Calculated properties

With r²SCAN, we obtain for a (131)-oriented HoSnGe surface [Cmcm, No. 63] a work function of 4.03 eV.

Calculations on the (010) surface of Cs5Ba4Nb4O16 [Cmmm] with r2SCAN+rVV10 yield a work function of 2.17 eV.

With GGA-PBEsol, we obtain for the (10-15) surface of K2La5In2Te6 [P-3m1] a work function of 3.34 eV.

Calculations on the (0001) surface of Hf5Ta2C6O2 [P-3m1] with GGA-PBEsol yield a work function of 5.27 eV.

Calculations on a (111)-oriented NbPt3 surface [I4/mmm, No. 139] with r²SCAN yield a work function of 4.77 eV.

With r²SCAN, we obtain for a (131)-oriented PdAl3 surface [Cmcm, No. 63] a work function of 4.35 eV.

Calculations on the (1-10) surface of V8O15 [P-1] with r²SCAN yield a work function of 5.63 eV.

With r²SCAN, we obtain for a (10-10)-oriented Mn5Si3 surface [P6_3/mcm, No. 193] a work function of 4.73 eV.

With r²SCAN, we obtain for the (111) surface of Rh2ZnAl [Fm-3m] a work function of 4.50 eV.

With r²SCAN, we obtain for a (10-10)-oriented hexagonal CoNiP surface (no spin) a work function of 4.85 eV.

With r²SCAN, we obtain for the (102) surface of Ti3NbTc4 [I4/mmm] a work function of 3.93 eV.

With r²SCAN, we obtain for a (0001)-oriented BaZr5P6 surface [P-3m1, No. 164] a work function of 2.13 eV.